Computed values

Formula & Space group & System & Functional & Remark & Result \\
\hline
BaSrHfTaO$_6$ & F$\bar{4}$3m & - & PBE & - & density of states within about 0.4 eV of the Fermi level 0.193 states/eV per atom \\
Pt$_3$In$_7$ & Im$\bar{3}$m & Hg on the In site ($\mathrm{Hg_{In}}$) (4-fold site), 3.57% Hg & PBEsol & - & density of states within about 0.4 eV of the Fermi level 0.258 states/eV per atom \\
IrNiSi2 & Pmn21 & neutral H interstitial, 32-atom cell & PBE & - & density of states within about 0.4 eV of the Fermi level 0.229 states/eV per atom \\
rock-salt LaTe & - & Hf on the La site ($\mathrm{Hf_{La}}$), 1 in 16 & PBEsol & - & density of states within about 0.4 eV of the Fermi level 0.746 states/eV per atom \\
RuPt$_2$ & Immm & neutral Pt monovacancy ($\mathrm{V_{Pt}}$), 27-atom cell & PBE & - & density of states within about 0.4 eV of the Fermi level 1.403 states/eV per atom \\
CoPtPdNi & Pmmm & Al on the Ni site ($\mathrm{Al_{Ni}}$), 25% Al & PBE & - & density of states within about 0.4 eV of the Fermi level 1.293 states/eV per atom; spin polarisation near the Fermi level -66.67 %; net spin moment of the cell 12.2 μB; largest spin moment on one atom 1.974 μB \\
TiCoNiAl & P4mm & - & PW91 & - & density of states within about 0.4 eV of the Fermi level 0.791 states/eV per atom; spin polarisation near the Fermi level 5.85 %; largest spin moment on one atom 0.741 μB \\
L12 Cu3Ag & Pm-3m & neutral Ag vacancy, 32-atom cell & PBEsol & - & density of states within about 0.4 eV of the Fermi level 0.313 states/eV per atom \\
Mg3Sn & Pm-3m & neutral Mg-on-Sn antisite, 32-atom cell & PBEsol & doubtful & density of states within about 0.4 eV of the Fermi level 0.425 states/eV per atom \\
SnGe$_4$C & P3m1 & In on the Sn site ($\mathrm{In_{Sn}}$), 1 in 4 & LDA & - & density of states within about 0.4 eV of the Fermi level 0.161 states/eV per atom \\
pyrite-type PtSb$_2$ & Pa$\bar{3}$ & - & WC & - & density of states within about 0.4 eV of the Fermi level 0.188 states/eV per atom \\
pyrite-type CuS$_2$ & - & - & PBEsol & - & density of states within about 0.4 eV of the Fermi level 0.509 states/eV per atom \\
PtPd2NiSi4 & Pm & Au substituting for Pd (next to 2 Pd, 2 Pt and 6 Si), 25% Au & PW91 & - & density of states within about 0.4 eV of the Fermi level 0.296 states/eV per atom \\
ordered Sn$_{0.5}$Ge$_{0.3}$Si$_{0.2}$ & Cm & Al on the Sn site ($\mathrm{Al_{Sn}}$) (next to 4 Sn), 1 in 15 & LDA & - & density of states within about 0.4 eV of the Fermi level 0.110 states/eV per atom \\
CoNi$_3$Si$_8$ & Cmmm & neutral Ni monovacancy ($\mathrm{V_{Ni}}$) (site 2 of 2), 24-atom cell & WC & - & density of states within about 0.4 eV of the Fermi level 0.270 states/eV per atom \\
MgAg$_2$Al & Fm$\bar{3}$m & Au on the Ag site ($\mathrm{Au_{Ag}}$), 1 in 16 & LDA & - & density of states within about 0.4 eV of the Fermi level 0.247 states/eV per atom \\
TaNb$_2$Ge$_6$ & C222 & - & PBEsol & - & density of states within about 0.4 eV of the Fermi level 0.347 states/eV per atom; energy of mixing from TaGe2 and NbGe2 in the P3212 structure -1.203 meV/atom \\
Ta$_8$C$_5$ & R$\bar{3}$m & neutral Ta monovacancy ($\mathrm{V_{Ta}}$) (3-fold site), 26-atom cell & BLYP & - & density of states within about 0.4 eV of the Fermi level 0.437 states/eV per atom \\
NbAl$_{12}$ & Im$\bar{3}$ & neutral B interstitial ($\mathrm{B_{i}}$), 26-atom cell & optB88-vdW & - & density of states within about 0.4 eV of the Fermi level 0.375 states/eV per atom \\
Cd4Mg2S3Se3 & P-3m1 & - & WC & doubtful & density of states within about 0.4 eV of the Fermi level 0.089 states/eV per atom \\
WTa$_2$CN$_2$ & Pm & - & LDA & - & density of states within about 0.4 eV of the Fermi level 0.112 states/eV per atom \\
LaPt$_4$In & F$\bar{4}$3m & neutral Pt monovacancy ($\mathrm{V_{Pt}}$), 24-atom cell & PBEsol & - & density of states within about 0.4 eV of the Fermi level 0.445 states/eV per atom \\
TaTiN$_2$ & P$\bar{6}$ & Bi on the Ta site ($\mathrm{Bi_{Ta}}$) (3-fold site), 11.1% Bi & PW91 & - & density of states within about 0.4 eV of the Fermi level 0.350 states/eV per atom \\
CoNi & R$\bar{3}$m & neutral Co antisite on the Ni site ($\mathrm{Co_{Ni}}$), 32-atom cell & r2SCAN & - & density of states within about 0.4 eV of the Fermi level 0.986 states/eV per atom; spin polarisation near the Fermi level -75.62 %; net spin moment of the cell 41.62 μB; largest spin moment on one atom 1.940 μB \\
Cu$_2$Cd$_5$ & P6$_3$/mmc & neutral H interstitial ($\mathrm{H_{i}}$), 28-atom cell & PBE & - & density of states within about 0.4 eV of the Fermi level 0.238 states/eV per atom \\
ordered TaW$_{0.5}$Mo$_{0.5}$Al$_6$ & Pmmm & neutral Al monovacancy ($\mathrm{V_{Al}}$) (site 6 of 6), 32-atom cell & PBEsol & doubtful & density of states within about 0.4 eV of the Fermi level 0.264 states/eV per atom \\
HfZr2N3 & Immm & - & PBEsol & - & density of states within about 0.4 eV of the Fermi level 0.313 states/eV per atom \\
pyrite-type PdSb$_2$ & - & neutral native Sb interstitial ($\mathrm{Sb_{i}}$), 24-atom cell & PBEsol & - & density of states within about 0.4 eV of the Fermi level 0.397 states/eV per atom \\
Hf3ZrSn2O2 & C2 & - & SCAN & - & density of states within about 0.4 eV of the Fermi level 0.550 states/eV per atom \\
CoNiGe2 & Pmn21 & - & PBE & - & density of states within about 0.4 eV of the Fermi level 0.451 states/eV per atom \\
TaWO4 & Cmmm & Br substituting for O (next to 2 Ta and 1 W), 12.5% Br & r2SCAN & - & density of states within about 0.4 eV of the Fermi level 0.356 states/eV per atom \\
TaAsBr & - & Ge on the As site ($\mathrm{Ge_{As}}$) in a sheet, 25% Ge & PBE & - & density of states within about 0.4 eV of the Fermi level 0.579 states/eV per atom \\